When the zirconium titanium nickel telluride ZrTiNi₄Te₆ (#6) is calculated with SevenNet-l3i5 (machine-learned potential) (remark: doubtful: it includes the strain energy of another functional's geometry), the mixing energy relative to TiNi₂Te₃ and ZrNi₂Te₃ in the P21/m structure is 2.467 meV atom⁻¹.